Calculated properties

Within PBEsol, Reuss's bound at 300 K, AlNaK2F6 (Fm-3m, cubic) is found to have a PBEsol-calculated K_Reuss at 300 K of 41 GPa. Within PBEsol, Reuss's bound at 300 K, calcite LuBO3 (R-3c) is found to have a PBEsol-calculated K_Reuss at 300 K of 146 GPa. Experiment gives SnTe (Fm-3m) a bulk modulus of 43.5 GPa (cubic, 300 K). Within PBEsol, Reuss's bound at 300 K, β-SnTe is found to have a PBEsol-calculated K_Reuss at 300 K of 43.9 GPa. Within PBEsol, Reuss's bound at 300 K, Ti2Ac2As2O3 (I4/mmm, tetragonal) is found to have a PBEsol-calculated K_Reuss at 300 K of 87 GPa. Li5Te2Br (P3m1) was studied in PBEsol, Reuss's bound at 300 K, where its PBEsol-calculated K_Reuss at 300 K equals 20 GPa. Within PBEsol, Reuss's bound at 300 K, Pt3La2Ge5 (Ibam, orthorhombic) is found to have a PBEsol-calculated K_Reuss at 300 K of 117.2 GPa. V2CrBC2 (Cmcm) was studied in PBEsol, Reuss's bound at 300 K, where its PBEsol-calculated K_Reuss at 300 K equals 306 GPa. TiHfB4 (P6/mmm, hexagonal) was studied in PBEsol, Reuss's bound at 300 K, where its PBEsol-calculated K_Reuss at 300 K equals 251.9 GPa. Within PBEsol, Reuss's bound at 300 K, HfLi2TeO6 (R3, rhombohedral) is found to have a PBEsol-calculated K_Reuss at 300 K of 125 GPa. Within PBEsol, Reuss's bound at 300 K, Tc4Cu3AcO12 (Im-3, cubic) is found to have a PBEsol-calculated K_Reuss at 300 K of 206 GPa. Li4NF (I41/a, tetragonal) was studied in PBEsol, Reuss's bound at 300 K, where its PBEsol-calculated K_Reuss at 300 K equals 52.1 GPa. Within PBEsol, Reuss's bound at 300 K, Sc2FeRh4SiB2 (P4/mbm) is found to have a PBEsol-calculated K_Reuss at 300 K of 222.6 GPa. A-site-ordered perovskite Mn4Cu3LaO12 was studied in PBEsol, Reuss's bound at 300 K, where its PBEsol-calculated K_Reuss at 300 K equals 191.5 GPa. PbPdY (P-62m, hexagonal) was studied in PBEsol, Reuss's bound at 300 K, where its PBEsol-calculated K_Reuss at 300 K equals 88.9 GPa. Within PBEsol, Reuss's bound at 300 K, Co4Zr5Sc3Si8 (Pm, monoclinic) is found to have a PBEsol-calculated K_Reuss at 300 K of 146.8 GPa. Li2RhPb (F-43m) was studied in PBEsol, Reuss's bound at 300 K, where its PBEsol-calculated K_Reuss at 300 K equals 73 GPa. Within PBEsol, Reuss's bound at 300 K, Th2ScPSe4 (C2/c, monoclinic) is found to have a PBEsol-calculated K_Reuss at 300 K of 67 GPa.